Simulation summary

We ran DD-r2SCAN on the Si-Si pair (Si_Al–Si_Al) in sapphire (Al2O3) (in its lowest form at each charge) (remark: not checked against measurements) and found that its P_min (q = -2, E_F at VBM), lowest principal value of the elastic dipole tensor P_ij (P > 0 for expansion) is 20.9 eV, its middle of the three eigenvalues of the elastic dipole P, charge state q = -2, Fermi level pinned at the VBM, P > 0 for expansion is 44.4 eV and its highest principal component of the elastic dipole tensor, P_max (charge state -2, Fermi level at the valence band maximum, positive for expansion of the host) is 44.4 eV.

We ran r2SCAN+rVV10 on a shorted capacitor of wurtzite Al0.67Sc0.33N (0001) between Ti-ended TiN(111) electrodes (8 cation planes thick, ordered alloy with zigzag chains of the rarer cation, rock-salt TiN strained to fit the film, single domain, with Ga in place of all the outermost cations at its top interface, polarized away from the top interface) (remark: not checked against measurements; the electrode is strained by up to 5.6%; an interface reacted) and found that its relative change in out-of-plane lattice spacing from bulk to film center at the same in-plane lattice is 1.6 %.

We ran G0W0@ωB97X-D3(BJ)//ωB97X-D3(BJ) on gaseous ClO2F (name: fluorodioxochlorine) and found that its binding energy of occupied level 7 counted down from the HOMO, degenerate levels counted once is 18.9 eV and its binding energy of occupied level 8 counted down from the HOMO, degenerate levels counted once is 19.6 eV.

We ran LAK on r2SCAN geometries on an O atom (bonded to 3 Ga; 2.86 Å from the defect) at an O vacancy with one H 2.2 Å away (charge -1; as H on metal; the missing O was bonded to 3 Ga; the metals nearest to the vacant site are Ga at 1.6 Å, Ga at 1.6 Å, Ga at 2.5 Å, Ga at 3.2 Å and Ga at 3.3 Å) in amorphous In-Ga-Zn oxide (In:Ga:Zn = 1:3:2) (remark: such values missed their lab check; a learned potential made the glass; metals trap two of the electrons, and in HSE06 such forms are almost never as stable as charge +1) and found that its ¹⁷O QCC (C_Q) is 6.48 MHz.

When interstitial P in zinc-blende InP [F-43m] (net spin 0 μB at charge +3 and 1 μB at charge +2) is calculated with DD-r2SCAN (remark: one charge is never the lowest (negative U)), the generalized coordinate change ΔQ, charge states +3/+2 is 5.46 amu^½ Å and the maximum displacement of any atom between the q = +3 and q = +2 geometries is 0.63 Å.

We ran hybrid DFT (HSE06) on the vacancy-Be pair (v_As–Be_Ga) in zinc-blende GaAs [No. 216] (net spin 0 μB at charge +2 and 1 μB at charge +1) (remark: one charge is never the lowest (negative U); such barriers missed their lab check, and real ones can be far lower) and found that its Marcus-theory energy barrier to electron capture, initial charge +2 is 0.09 eV and its non-radiative hole-capture barrier by Marcus theory, starting from charge state +1 is 0.01 eV.

We ran DD-RSH-CAM on Nb on Ga's site in GaAl7N8 [Cm] (an ordered alloy) and found that its 300 K emission peak width (FWHM) for capture of a VBM hole by the +1 charge state is 0.66 eV.

We ran optB86b-vdW on r2SCAN geometries on iron impurity atoms dissolved in cubic ScAl [No. 221] (rich limits set by the pure elements or spontaneous vacancies, ignoring other compounds) (remark: the same calculation in r2SCAN missed its lab check; this route is in doubt) and found that its Q (V_Al mechanism, equilibrium, Sc-rich, from the most stable site) is 3.00 eV and its Q (V_Al mechanism, equilibrium, Al-rich, from the most stable site) is 4.03 eV.

We ran HSE06 on r2SCAN geometries on an In atom (bonded to 6 O; 3.48 Å from the defect) at an O vacancy (charge +2; the missing O was bonded to 2 In and 1 Ga; nearest metals In at 2.0 Å, In at 2.3 Å, Ga at 2.5 Å, In at 3.1 Å and In at 3.4 Å) in amorphous In-Ga-Zn-O (In:Ga:Zn = 2:1:1) (remark: such values missed their lab check, which had only other elements; a learned potential made the glass; includes a lasting rearrangement of the glass) and found that its C_Q(¹¹⁵In) is 100 MHz.

We ran HSE06 on r2SCAN geometries on an O atom (bonded to 3 In and 1 Ga; to 2 In and 1 Ga without the defect; 2.65 Å from the defect) at two interstitial H from a split H2 (charge 0; as one H on metal and a hydroxyl; the metals nearest to either H are In at 1.9 Å, In at 2.0 Å, In at 2.5 Å, In at 2.6 Å and In at 2.7 Å) in amorphous In-Ga-Zn-O (In:Ga:Zn = 10:1:1) (remark: such values missed their lab check; a learned potential made the glass) and found that its ¹⁷O QCC (C_Q) is 3.12 MHz.

We ran r2SCAN on r2SCAN+rVV10 geometries on a Ti atom (in Cl3Ti; bonded to 3 Cl, and to 2 O of the surface) of the adsorbed product of the step TiCl3* → TiCl2* + Cl* (earlier: TiCl4 dissociates at its bond to Cl) on clean monoclinic ZrO2(-111) slab (coverage 0.75 per nm²) (remark: the product may have lower forms; less sure, as electrons probably drifted into a level that the hole pulls down) and found that its final-state Bader charge of Ti, including the core-hole charge is 1.87 e and its adsorbate's uptake of Bader electrons in response to core ionisation (overstates the charge transfer) is 0.70.

We ran r2SCAN with half a core hole on an O atom (of a hydroxyl; neighbours In at 2.15 Å (which has 6 O), In at 2.19 Å (6 O), In at 2.48 Å (6 O); H at 0.964 Å; 0.96 Å from the defect) at interstitial H (charge +1; as a hydroxyl; nearest metals In at 2.6 Å, Zn at 2.7 Å, In at 2.8 Å, Ga at 3.0 Å and In at 3.1 Å) in InGaZnO4 in a low-density amorphous state at 5.53 g/cm³ (remark: such values missed their lab check; a learned potential made the glass) and found that its ΔE_onset (O K-edge XAS, relative to the same atom without the defect) is 2.45 eV and its O K-edge XANES centroid shift (same atom, with defect minus without) is 1.77 eV.

We ran r2SCAN+rVV10 on polar orthorhombic (Pca21) HfO2 with Mg on 6.25% of the cation sites and Nb on 12.5% of the cation sites (stress-free, one quasi-random Hf26Nb4Mg2O64 cell) and found that its average AIM (Bader) charge of Nb is 2.88 e, its average AIM (Bader) charge of Hf is 2.73 e, its average AIM (Bader) charge of Mg is 1.77 e and its average AIM (Bader) charge of O is -1.34 e.

We ran RPBE on r2SCAN geometries on P substituting for Ti in amorphous TiB2 (mean over sites) (remark: not checked against measurements; a learned potential made the glass; some hops differ from the host atom's; only 2 sites gave a value; sites were chosen for an easy hop of the host's atom) and found that its solute–vacancy binding energy for an adjacent Ti vacancy (positive = attraction) is 0.18 eV.

When Se-doped SiGe (F-43m, 6.25% of Si sites substituted, 1.5×10²¹ cm⁻³) (ordered alloy, periodic array of neutral dopants, at the undoped r2SCAN lattice, site symmetry -43m, no spin-orbit coupling) is calculated with LAK on r2SCAN geometries (remark: not checked against measurements; its carriers are neither clearly free nor bound), the energy separation of the L valley from the lowest conduction band minimum in the undoped crystal is 0.450 eV.

We ran r2SCAN on r2SCAN+rVV10 geometries on an F atom (bonded to Hf, and to Ti of the surface; one of 3 alike) of intact adsorbed HfF4 on hydroxyl-covered anatase TiO2(001) with a terminal OH density of 4.7 × 10¹⁴ cm⁻² (coverage 0.78 per nm²) (remark: the real surface's full reconstruction is left out) and found that its ground-state Bader charge of F is -0.72 e, its final-state Bader charge of F, including the core-hole charge is 0.00 e, its adsorbate's uptake of Bader electrons in response to core ionisation (overstates the charge transfer) is 0.29 and its difference between the highest and lowest initial-state F 1s shifts of like atoms is 0.32 eV.

We ran PBEsol ΔSCF on r2SCAN+rVV10 geometries on a surface Ir atom (bonded to 9 Ir, and to Hf of the adsorbate; level with the adsorbate-free surface's top heavy atom; one of 2 alike) beside intact adsorbed Hf(NEtMe)4 on Ir(111) (clean surface) (coverage 0.63 per nm²) (remark: its lab check passed, but had no case like this) and found that its Ir 4f7/2 binding energy (referenced to the Fermi level, calibrated to one measured line) is 60.26 eV and its Ir 4f7/2 binding energy shift relative to the substrate peak is -0.54 eV.

When amorphous indium zinc oxide with an atomic In:Zn ratio of 2:1 (defect-free) is calculated with DFT (r2SCAN) (remark: such values missed their lab check, which had only other elements; a learned potential made the glass), the mean absolute ¹¹⁵In quadrupolar coupling constant C_Q averaged over 8 quenched samples is 197 MHz, the mean absolute ¹¹⁵In quadrupolar coupling constant C_Q (minimum of 8 quenched samples) is 184 MHz, the maximum over 8 quenched structures of the average absolute quadrupolar coupling C_Q for ¹¹⁵In is 221 MHz and the 1σ of the mean absolute ¹¹⁵In C_Q over 8 quenched samples is 12 MHz.

We ran rev-vdW-DF2 on the band of the Si-Si stretch of SiH bonded to two Cl and Si (mixed with the symmetric Si-Cl stretch of Cl bonded to Si; motion of the slab's own bonds; one mode per cell) at the reacting site after the step SiH2Cl2(g) → SiHCl2* + H* (at an adatom and the nearest rest atom (bare Si and bare Si)) on clean Si(111) surface in its 2×2 reconstruction with adatoms (1.5 nm² cell) (remark: the product may have lower forms; less sure, as it couples to atoms that were held) and found that its harmonic wavenumber is 431 cm^-1.

We ran rev-vdW-DF2 on the band of the C-H stretch of CH3 bonded to N (one mode per cell) at the reacting site after the step Hf(NMe2)4 → Hf(NMe2)3* + NMe2* on bare (10-10) facet of GaN (1.0 nm² cell) (remark: the product may have lower forms) and found that its mean bond distance of the stretching bonds is 1.100 Å.

We ran r2SCAN on HSE06 geometries on a Cr substitutional on Ge (Cr_Ge) in tetragonal GeO2 (charge 0, spin 1, about D2h symmetry, nucleus: Ge with 6 O at 1.88 to 1.92 Å, 3.43 Å from the atom with the most spin, mean of 4 alike) and found that its nuclear quadrupole coupling constant C_Q of ⁷³Ge is 15.4 MHz and its Voronoi atomic spin population ρ is 0.002 electrons.

We ran ωB97X-D3(BJ) on the pre-reactive complex of the abstraction IrCl(CO)3 + SiH3 → Ir(CO)3 + SiH3Cl in the gas phase (doublet) and found that its Ir–Cl separation for the bond that undergoes scission in the reaction is 2.34 Å, its MBO of the Ir–Cl bond that breaks in the reaction is 0.74, its Si–Cl distance (bond formed in the reaction) is 3.30 Å and its silicon-chlorine bond order from Mayer analysis for the bond that the reaction forms is 0.06.

When an O atom (in C3NiO3; bonded to C; one of 3 alike) of the adsorbed product of the step Ni(CO)4 → Ni(CO)3* + CO on hydroxylated (-111) surface of monoclinic HfO2 with 2.3 terminal and 2.3 bridging OH groups per nm² (coverage 0.76 per nm²) is calculated with r2SCAN ΔSCF on r2SCAN+rVV10 geometries (remark: its lab check passed, but had no case like this; the product may have lower forms), the initial-state component of the O 1s binding energy shift with respect to the substrate line is 2.50 eV.

When an ordered monolayer of the carboxylic acid C7H6O2 (R-COOH → RCOO* + H*, R = phenyl, H* on a surface anion) on bare tetragonal SrTiO3(001), SrO-ended (3.3 molecules per nm², 1 per cell) is calculated with optB88-vdW on rev-vdW-DF2 geometries (remark: this kind of calculation missed its lab check; such changes were mostly too negative), the coating-induced work function change Δφ from the vacuum level shift under flat-band conditions is 1.34 eV.

When Al diffusion along the Σ7 (111) twist grain boundary in fcc Cu is calculated with DFT (PBEsol) (remark: the same calculation in r2SCAN missed its lab check), the activation energy for diffusion along [3-2-1] (including any defect formation energy) is 1.52 eV, the activation energy for diffusion along [14-5] (including any defect formation energy) is 1.54 eV, the activation energy difference relative to bulk diffusion, along the easiest direction is -0.46 eV and the effective boundary activation energy with segregation, Q_gb + E_seg, minus the bulk activation energy (lowest-Q direction) is -0.54 eV.

When cubic SrTiO3 (Pm-3m) with a 4.17% Cl fraction on the O sublattice (2.1×10²¹ cm⁻³) (periodic array of neutral dopants, at the undoped r2SCAN lattice, no spin-orbit coupling) is calculated with HSE06 on r2SCAN geometries (remark: this method missed its lab check; forms that distort the whole host were lower), the calculated dopant-induced band-gap change ΔE_g between host-derived band edges is 0.055 eV.

When ZnF* + H* → Zn* + HF* on the Pt(111) surface is calculated with r2SCAN+rVV10//rev-vdW-DF2 (remark: this method puts whole depositions too far uphill), the ΔE of reaction with adsorbates at infinite separation is 0.90 eV.

When an ordered monolayer of the sulfonic acid C18H38O3S (R-SO3H → RSO3* + H*, R = octadecyl, H* on a surface anion) on pristine (10-10) face of AlN (3.24 molecules per nm², 1 per cell) is calculated with rev-vdW-DF2 (remark: this kind of calculation missed its lab check; such changes were mostly too negative), the coating-induced work function change Δφ from the vacuum level shift under flat-band conditions is -0.74 eV.

When the reaction Ge-S + H2S → Ge-SH + H-S of one molecule with one Ge-S bond in amorphous GeS2 (at one 2.14 Å bond picked for a low transition state, with the attacked Ge bonded to 3 S, and the leaving S to 2 Ge at an angle of 100° to the bond) is calculated with r2SCAN on r2SCAN+rVV10 geometries (remark: the same calculation in r2SCAN+rVV10 missed its lab check on reaction energies; a learned potential made the glass; the attacked bond doesn't fully break), the E(product) − E(empty glass) − E(free molecule) is -0.61 eV.

When anatase TiO2:Sb,N (1 Sb replacing Ti, 1 N replacing O, 16-formula-unit cell) (lowest arrangement found, stress-free, space group Pm, the ideal anatase cell's axes a ≤ b) is calculated with DFT-LDA (remark: the same calculation in r2SCAN+rVV10 missed its lab check), the soft-mode frequency along the a axis is 249 cm^-1, the soft phonon frequency for polarization along b is 247 cm^-1, the frequency of the c-polarised soft phonon is 328 cm^-1, the fractional soft-mode contribution to ε_ion along a is 0.56, the relative contribution of the soft mode to the lattice dielectric constant along b is 0.61 and the soft-mode dielectric strength normalised to the sum over all polar phonons (E ∥ c) is 0.11.

We ran ωB97X-D3(BJ) on the activated complex through which CH4 oxidatively adds to MoBr4 in the gas phase to yield MoH(CH3)Br4 (singlet path) and found that its imag. freq. (abs. value) is 371 cm^-1 and its Σq_Hirshfeld (atoms of reactant 1) is 0.05 e.

When gaseous GaCp3⁻ (doublet, anion of: tris(cyclopentadienyl)gallium) is calculated with ωB97X-D3(BJ), the min. Ga-C distance (centre to ligand) is 2.142 Å, the center-to-ligand d_max(Ga–C) is 3.560 Å and the θ(Cp-Ga-Cp) is 107 deg.